Sc3TiO (Pm-3m, #221)
functional: LDA
remark: not the ground state; doubtful
volume per atom: 16 Å³ per atom

La5Zn3 (P63/mcm)
functional: PBEsol+SOC
D(E) averaged from about 0.4 eV below to about 0.4 eV above E_F: 1.374 states/eV per atom